DFT results

Task: estimate the HSE06-D3(BJ)//r²SCAN+rVV10 with a ωB97M-V cluster correction result for the reaction O-GaEt2* + N2O → O-GaEt(OEt)* + N2 (oxidant's insertion; following O-H* + GaEt3 → O-GaEt2* + C2H6; the grafted Ga is bonded to one O and one OH of the surface) on α-cristobalite SiO2(101) with a single-silanol surface concentration of 4.9 × 10¹⁴ cm⁻² (1.63 nm² cell) (remark: not checked against measurements).
Answer: pre-reaction adsorption energy (negative = energetically favorable) -0.25 eV, final-state energy with the by-product desorbed, referenced to the isolated reactants -3.72 eV, pre-desorption reaction energy E_rxn (vs. separated reactants) -3.86 eV and volatile by-product desorption energy 0.14 eV

Q: What does rev-vdW-DF2//r²SCAN+rVV10 give for the reaction SiCl4 → SiCl3* + Cl* (dissociative adsorption) on adsorbate-free amorphous InGaZnO4 (1.16 nm² cell) (remark: not checked against measurements; one patch of a glass that a learned potential made)?
A: The pre-reaction adsorption energy (negative = energetically favorable) is -1.05 eV, the E(product) − E(separated reactants) is -2.51 eV and the reaction energy from the separated reactants to the product, at the best site found is -2.67 eV.